DFT results

When the 12 O atoms (those within 4 Å of the defect) at interstitial H (charge -1; as H on metal; nearest metals In at 1.9 Å, In at 2.0 Å, In at 2.3 Å, Ga at 3.2 Å and In at 3.3 Å) in amorphous ternary oxide containing indium and gallium in a mole ratio of 2 to 1 is calculated with DFT-r2SCAN (remark: not checked against measurements; a learned potential made the glass; usually not the lowest form at this charge; without the cell's charged background, about 0.2 eV higher per unit of positive charge), the mean initial-state ΔE_B(O 1s) relative to the same atoms with no defect is -0.26 eV.

We ran DFT-r2SCAN on the 12 non-hydroxyl O atoms (those within 4 Å of the defect) at interstitial H (charge +1; as a hydroxyl; nearest metals In at 2.4 Å, In at 2.4 Å, In at 2.5 Å, In at 2.7 Å and In at 3.5 Å) in In2O3 with an amorphous structure (remark: not checked against measurements; a learned potential made the glass; the structure isn't a minimum in HSE06; without the cell's charged background, about 0.2 eV higher per unit of positive charge) and found that its mean initial-state ΔE_B(O 1s) relative to the same atoms with no defect is 0.14 eV.

When the 12 non-hydroxyl O atoms (those within 4 Å of the defect) at interstitial H (charge +1; as a hydroxyl; nearest metals Ga at 2.5 Å, Ga at 2.6 Å, Ga at 2.7 Å, Zn at 2.9 Å and Ga at 2.9 Å) in amorphous ternary oxide containing gallium and zinc in a mole ratio of 2 to 1 is calculated with DFT-r2SCAN (remark: not checked against measurements; a learned potential made the glass; includes a lasting rearrangement of the glass; without the cell's charged background, about 0.2 eV higher per unit of positive charge), the mean initial-state ΔE_B(O 1s) relative to the same atoms with no defect is 0.13 eV.

We ran DFT-r2SCAN on the 13 non-hydroxyl O atoms (those within 4 Å of the defect) at interstitial H (charge +1; as a hydroxyl; nearest metals Ga at 2.4 Å, Zn at 2.6 Å, In at 2.7 Å, Ga at 3.2 Å and Zn at 3.3 Å) in amorphous InGaZnO4 of low density (4.75 g/cm³) (remark: not checked against measurements; a learned potential made the glass; includes a lasting rearrangement of the glass; without the cell's charged background, about 0.2 eV higher per unit of positive charge) and found that its mean initial-state ΔE_B(O 1s) relative to the same atoms with no defect is -0.05 eV.

We ran PBEsol on r²SCAN geometries on the model's 64 O atoms bonded to three Al in the amorphous Al2O3 in a stack of Pt/a-Al2O3/Pt junction with (111)-oriented electrodes (remark: atoms' shifts narrowly missed their lab check; one small model of the interface; the shift's zero is unsure by a few tenths of an eV) and found that its average initial-state O 1s core-level shift relative to the mean line in amorphous Al2O3 3 to 5.5 Å from the metal is 0.24 eV, its lowest O 1s binding energy shift without final-state screening, with zero at the mean line in amorphous Al2O3 at a distance of 3 to 5.5 Å from the metal is -0.92 eV and its highest initial-state O 1s chemical shift referenced to the mean peak position in amorphous Al2O3 between 3 and 5.5 Å from the metal is 0.97 eV.

When the 11 O atoms (those within 4 Å of the defect) at an O vacancy (charge +2; the missing O was bonded to 1 In and 3 Zn; nearest metals Zn at 2.2 Å, In at 2.3 Å, Zn at 2.3 Å, Zn at 2.5 Å and Zn at 3.3 Å) in amorphous ternary oxide containing indium and zinc in a mole ratio of 1 to 5 is calculated with DFT-r2SCAN (remark: not checked against measurements; a learned potential made the glass; without the cell's charged background, about 0.2 eV higher per unit of positive charge), the mean initial-state ΔE_B(O 1s) relative to the same atoms with no defect is 0.17 eV.

When the 14 O atoms (those within 4 Å of the defect) at an O vacancy (charge 0; the missing O was bonded to 1 In and 2 Ga; nearest metals In at 1.4 Å, Ga at 1.8 Å, Ga at 2.3 Å, In at 3.5 Å and In at 3.5 Å) in amorphous mixed oxide of indium, gallium and zinc in the atomic proportions 3:1:1 is calculated with DFT-r2SCAN (remark: not checked against measurements; a learned potential made the glass; it may ionize in a larger cell), the mean initial-state ΔE_B(O 1s) relative to the same atoms with no defect is 0.08 eV.

We ran DFT-r2SCAN on the 11 non-hydroxyl O atoms (those within 4 Å of the defect) at interstitial H (charge -1; as a hydroxyl; nearest metals In at 2.5 Å, In at 2.5 Å, In at 2.8 Å, In at 3.0 Å and In at 3.3 Å) in amorphous ternary oxide containing indium and gallium in a mole ratio of 3 to 1 (remark: not checked against measurements; a learned potential made the glass; it may ionize in a larger cell; metals trap two of the electrons, and in HSE06 such forms are almost never as stable as charge +1; includes a lasting rearrangement of the glass; without the cell's charged background, about 0.2 eV higher per unit of positive charge) and found that its mean initial-state ΔE_B(O 1s) relative to the same atoms with no defect is -0.14 eV.

We ran DFT-r2SCAN on the 15 non-hydroxyl O atoms (those within 4 Å of the defect) at interstitial H (charge -1; as a hydroxyl; nearest metals Ga at 2.6 Å, Ga at 2.6 Å, Ga at 2.8 Å, Ga at 3.4 Å and Zn at 3.4 Å) in amorphous In-Ga-Zn oxide (In:Ga:Zn = 2:3:1) (remark: not checked against measurements; a learned potential made the glass; it may ionize in a larger cell; metals trap two of the electrons, and in HSE06 such forms are almost never as stable as charge +1; without the cell's charged background, about 0.2 eV higher per unit of positive charge) and found that its mean initial-state ΔE_B(O 1s) relative to the same atoms with no defect is -0.04 eV.

When the 10 non-hydroxyl O atoms (those within 4 Å of the defect) at interstitial H (charge -1; as a hydroxyl; nearest metals Zn at 2.3 Å, Zn at 2.3 Å, Zn at 2.6 Å, Zn at 2.7 Å and In at 2.8 Å) in amorphous mixed oxide of indium, gallium and zinc in the atomic proportions 1:3:6 is calculated with DFT-r2SCAN (remark: not checked against measurements; a learned potential made the glass; metals trap two of the electrons, and in HSE06 such forms are almost never as stable as charge +1; without the cell's charged background, about 0.2 eV higher per unit of positive charge), the mean initial-state ΔE_B(O 1s) relative to the same atoms with no defect is -0.11 eV.

We ran DFT-r2SCAN on the 15 non-hydroxyl O atoms (those within 4 Å of the defect) at interstitial H (charge +1; as a hydroxyl; nearest metals Ga at 2.3 Å, Ga at 2.4 Å, In at 2.5 Å, Ga at 3.0 Å and In at 3.0 Å) in amorphous ternary oxide containing indium and gallium in a mole ratio of 1 to 2 (remark: not checked against measurements; a learned potential made the glass; without the cell's charged background, about 0.2 eV higher per unit of positive charge) and found that its mean initial-state ΔE_B(O 1s) relative to the same atoms with no defect is 0.09 eV.

We ran DFT-r2SCAN on the 18 O atoms (those within 4 Å of the defect) at an O vacancy with one H 3.7 Å away (charge -1; as H on metal; the missing O was bonded to 2 In and 2 Zn; the metals nearest to the vacant site are Zn at 1.8 Å, In at 2.0 Å, Zn at 2.3 Å, In at 2.7 Å and In at 3.4 Å) in amorphous In-Ga-Zn oxide (In:Ga:Zn = 5:1:6) (remark: not checked against measurements; a learned potential made the glass; it may ionize in a larger cell; metals trap two of the electrons, and in HSE06 such forms are almost never as stable as charge +1; without the cell's charged background, about 0.2 eV higher per unit of positive charge) and found that its mean initial-state ΔE_B(O 1s) relative to the same atoms with no defect is -0.14 eV.

When the 11 O atoms (those within 4 Å of the defect) at an O vacancy (charge +2; the missing O was bonded to 4 In; nearest metals In at 2.0 Å, In at 2.2 Å, In at 2.3 Å, In at 2.3 Å and Ga at 3.4 Å) in amorphous mixed oxide of indium, gallium and zinc in the atomic proportions 10:1:1 is calculated with DFT-r2SCAN (remark: not checked against measurements; a learned potential made the glass; without the cell's charged background, about 0.2 eV higher per unit of positive charge), the mean initial-state ΔE_B(O 1s) relative to the same atoms with no defect is 0.08 eV.

We ran DFT-r2SCAN on the 12 O atoms (those within 4 Å of the defect) at an O vacancy (charge 0; the missing O was bonded to 1 In and 2 Ga; nearest metals In at 1.2 Å, Ga at 1.6 Å, Ga at 3.2 Å, Ga at 3.3 Å and Ga at 3.4 Å) in amorphous mixed oxide of indium, gallium and zinc in the atomic proportions 1:4:1 (remark: not checked against measurements; a learned potential made the glass; includes a lasting rearrangement of the glass) and found that its mean initial-state ΔE_B(O 1s) relative to the same atoms with no defect is -0.07 eV.

When the 11 O atoms (those within 4 Å of the defect) at an O vacancy (charge 0; the missing O was bonded to 1 In, 1 Ga and 1 Zn; nearest metals Ga at 1.7 Å, Zn at 1.8 Å, Zn at 2.6 Å, In at 2.9 Å and Ga at 3.7 Å) in amorphous In-Ga-Zn oxide (In:Ga:Zn = 2:1:2) is calculated with DFT-r2SCAN (remark: not checked against measurements; a learned potential made the glass), the mean initial-state ΔE_B(O 1s) relative to the same atoms with no defect is -0.11 eV.

When the 11 non-hydroxyl O atoms (those within 4 Å of the defect) at interstitial H (charge -1; as a hydroxyl; nearest metals Ga at 2.5 Å, Zn at 2.6 Å, Zn at 2.7 Å, Ga at 2.7 Å and Ga at 3.6 Å) in amorphous ternary oxide containing gallium and zinc in a mole ratio of 1 to 1 is calculated with DFT-r2SCAN (remark: not checked against measurements; a learned potential made the glass; metals trap two of the electrons; includes a lasting rearrangement of the glass; without the cell's charged background, about 0.2 eV higher per unit of positive charge), the mean initial-state ΔE_B(O 1s) relative to the same atoms with no defect is 0.12 eV.

We ran DFT-r2SCAN on the 13 O atoms (those within 4 Å of the defect) at interstitial H (charge -1; as H on metal; nearest metals In at 1.8 Å, Zn at 2.6 Å, In at 3.1 Å, Zn at 3.1 Å and Zn at 3.1 Å) in amorphous In-Zn oxide (In:Zn = 1:1) (remark: not checked against measurements; a learned potential made the glass; usually not the lowest form at this charge; without the cell's charged background, about 0.2 eV higher per unit of positive charge) and found that its mean initial-state ΔE_B(O 1s) relative to the same atoms with no defect is -0.11 eV.

When the 11 O atoms (those within 4 Å of the defect) at interstitial H (charge -1; as H on metal; nearest metals In at 1.8 Å, Zn at 2.5 Å, Zn at 2.6 Å, Zn at 2.7 Å and Zn at 3.2 Å) in amorphous ternary oxide containing indium and zinc in a mole ratio of 1 to 3 is calculated with DFT-r2SCAN (remark: not checked against measurements; a learned potential made the glass; usually not the lowest form at this charge; without the cell's charged background, about 0.2 eV higher per unit of positive charge), the mean initial-state ΔE_B(O 1s) relative to the same atoms with no defect is -0.14 eV.

When the 15 O atoms (those within 4 Å of the defect) at an O vacancy holding one H (charge -1; as H on metal; the missing O was bonded to 2 In and 2 Zn; nearest metals Zn at 1.7 Å, In at 1.8 Å, Zn at 2.0 Å, In at 2.4 Å and In at 3.5 Å) in amorphous mixed oxide of indium, gallium and zinc in the atomic proportions 2:1:3 is calculated with DFT-r2SCAN (remark: not checked against measurements; a learned potential made the glass; it may ionize in a larger cell; metals trap two of the electrons, and in HSE06 such forms are almost never as stable as charge +1; without the cell's charged background, about 0.2 eV higher per unit of positive charge), the mean initial-state ΔE_B(O 1s) relative to the same atoms with no defect is -0.10 eV.

We ran DFT-r2SCAN on the 20 O atoms (those within 4 Å of the defect) at an O vacancy holding two H (charge 0; as two H on metals; the missing O was bonded to 3 Ga; nearest metals Ga at 2.0 Å, Ga at 2.1 Å, Ga at 2.5 Å, Ga at 3.4 Å and In at 3.5 Å) in amorphous ternary oxide containing indium and gallium in a mole ratio of 1 to 5 (remark: not checked against measurements; a learned potential made the glass) and found that its mean initial-state ΔE_B(O 1s) relative to the same atoms with no defect is -0.09 eV.

When the 13 non-hydroxyl O atoms (those within 4 Å of the defect) at interstitial H (charge +1; as a hydroxyl; nearest metals Ga at 2.4 Å, Ga at 2.5 Å, Zn at 2.9 Å, In at 3.1 Å and Ga at 3.2 Å) in amorphous In-Ga-Zn oxide (In:Ga:Zn = 1:2:1) is calculated with DFT-r2SCAN (remark: not checked against measurements; a learned potential made the glass; without the cell's charged background, about 0.2 eV higher per unit of positive charge), the mean initial-state ΔE_B(O 1s) relative to the same atoms with no defect is 0.07 eV.

When the model's 8 O atoms bonded to two Al and one In in the amorphous Al2O3 in a stack of a-Al2O3 on a-In3GaZn2O8 is calculated with PBEsol on HSE06 geometries (remark: atoms' shifts narrowly missed their lab check; one small model of the interface), the mean initial-state O 1s BE shift vs. the mean line inside the a-Al2O3 is 0.02 eV, the min. initial-state O 1s CLS (vs. a-Al2O3 interior average) is -0.39 eV and the upper end of the range of initial-state O 1s binding-energy shifts from the average line inside the a-Al2O3 is 0.37 eV.

We ran PBEsol on r²SCAN geometries on the model's 3 O atoms bonded to two Al in the amorphous Al2O3 in a stack of TaN(001)/a-Al2O3/TaN(001) stack (remark: atoms' shifts narrowly missed their lab check; one small model of the interface; the stack has a lower, rebuilt form; the shift's zero is unsure by a few tenths of an eV) and found that its average initial-state O 1s core-level shift relative to the mean line in amorphous Al2O3 3 to 5.5 Å from the metal is -1.09 eV, its lowest O 1s binding energy shift without final-state screening, with zero at the mean line in amorphous Al2O3 at a distance of 3 to 5.5 Å from the metal is -1.44 eV and its highest initial-state O 1s chemical shift referenced to the mean peak position in amorphous Al2O3 between 3 and 5.5 Å from the metal is -0.75 eV.

When the model's 11 O atoms bonded to four Hf in the amorphous HfO2 in a stack of a-HfO2 on a-InGa3Zn2O8 is calculated with PBEsol on HSE06 geometries (remark: atoms' shifts narrowly missed their lab check; one small model of the interface), the mean initial-state O 1s BE shift vs. the mean line inside the a-HfO2 is 0.22 eV, the min. initial-state O 1s CLS (vs. a-HfO2 interior average) is -0.18 eV and the upper end of the range of initial-state O 1s binding-energy shifts from the average line inside the a-HfO2 is 0.70 eV.

When the 13 non-hydroxyl O atoms (those within 4 Å of the defect) at interstitial H (charge +1; as a hydroxyl; nearest metals Zn at 2.4 Å, Zn at 2.5 Å, Zn at 2.5 Å, In at 2.6 Å and Zn at 2.6 Å) in amorphous ternary oxide containing indium and zinc in a mole ratio of 1 to 2 is calculated with DFT-r2SCAN (remark: not checked against measurements; a learned potential made the glass; without the cell's charged background, about 0.2 eV higher per unit of positive charge), the mean initial-state ΔE_B(O 1s) relative to the same atoms with no defect is 0.12 eV.

We ran DFT-r2SCAN on the 11 O atoms (those within 4 Å of the defect) at an O vacancy (charge +2; the missing O was bonded to 3 In and 1 Zn; nearest metals In at 2.3 Å, In at 2.3 Å, Zn at 2.5 Å, In at 2.5 Å and Ga at 3.4 Å) in amorphous mixed oxide of indium, gallium and zinc in the atomic proportions 3:2:1 (remark: not checked against measurements; a learned potential made the glass; includes a lasting rearrangement of the glass; without the cell's charged background, about 0.2 eV higher per unit of positive charge) and found that its mean initial-state ΔE_B(O 1s) relative to the same atoms with no defect is 0.11 eV.

We ran DFT-r2SCAN on the 11 O atoms (those within 4 Å of the defect) at an O vacancy (charge +2; the missing O was bonded to 3 In and 1 Ga; nearest metals In at 2.2 Å, In at 2.3 Å, Ga at 2.4 Å, In at 2.5 Å and In at 3.3 Å) in amorphous mixed oxide of indium, gallium and zinc in the atomic proportions 2:1:1 (remark: not checked against measurements; a learned potential made the glass; without the cell's charged background, about 0.2 eV higher per unit of positive charge) and found that its mean initial-state ΔE_B(O 1s) relative to the same atoms with no defect is 0.37 eV.

When the 12 O atoms (those within 4 Å of the defect) at an O vacancy (charge +2; the missing O was bonded to 2 In and 2 Zn; nearest metals Zn at 2.1 Å, In at 2.4 Å, Zn at 2.5 Å, In at 2.7 Å and In at 3.2 Å) in amorphous ternary oxide containing indium and zinc in a mole ratio of 2 to 1 is calculated with DFT-r2SCAN (remark: not checked against measurements; a learned potential made the glass; without the cell's charged background, about 0.2 eV higher per unit of positive charge), the mean initial-state ΔE_B(O 1s) relative to the same atoms with no defect is 0.33 eV.

When the 13 O atoms (those within 4 Å of the defect) at interstitial H (charge -1; as H on metal; nearest metals Ga at 1.5 Å, Ga at 1.7 Å, Ga at 2.9 Å, In at 3.0 Å and In at 3.3 Å) in amorphous ternary oxide containing indium and gallium in a mole ratio of 1 to 1 is calculated with DFT-r2SCAN (remark: not checked against measurements; a learned potential made the glass; usually not the lowest form at this charge; without the cell's charged background, about 0.2 eV higher per unit of positive charge), the mean initial-state ΔE_B(O 1s) relative to the same atoms with no defect is -0.06 eV.

We ran DFT-r2SCAN on the 12 O atoms (those within 4 Å of the defect) at an O vacancy (charge 0; the missing O was bonded to 1 Ga and 2 Zn; nearest metals Zn at 1.3 Å, Ga at 1.6 Å, Zn at 1.7 Å, Zn at 3.4 Å and Ga at 3.5 Å) in amorphous ternary oxide containing gallium and zinc in a mole ratio of 1 to 2 (remark: not checked against measurements; a learned potential made the glass) and found that its mean initial-state ΔE_B(O 1s) relative to the same atoms with no defect is -0.10 eV.

We ran DFT-r2SCAN on the 16 O atoms (those within 4 Å of the defect) at an O vacancy with one H 2.4 Å away (charge -1; as H on metal; the missing O was bonded to 2 Ga and 1 Zn; the metals nearest to the vacant site are Ga at 1.5 Å, Zn at 1.7 Å, Ga at 2.1 Å, Ga at 2.6 Å and Ga at 2.9 Å) in amorphous ternary oxide containing gallium and zinc in a mole ratio of 5 to 1 (remark: not checked against measurements; a learned potential made the glass; metals trap two of the electrons; without the cell's charged background, about 0.2 eV higher per unit of positive charge) and found that its mean initial-state ΔE_B(O 1s) relative to the same atoms with no defect is -0.07 eV.

We ran DFT-r2SCAN on the 15 O atoms (those within 4 Å of the defect) at an O vacancy with one H 2.2 Å away (charge -1; as H on metal; the missing O was bonded to 1 In, 1 Ga and 2 Zn; the metals nearest to the vacant site are Zn at 1.4 Å, Ga at 1.5 Å, Zn at 2.0 Å, In at 2.4 Å and Zn at 3.4 Å) in amorphous mixed oxide of indium, gallium and zinc in the atomic proportions 4:2:3 (remark: not checked against measurements; a learned potential made the glass; it may ionize in a larger cell; metals trap two of the electrons, and in HSE06 such forms are almost never as stable as charge +1; without the cell's charged background, about 0.2 eV higher per unit of positive charge) and found that its mean initial-state ΔE_B(O 1s) relative to the same atoms with no defect is -0.09 eV.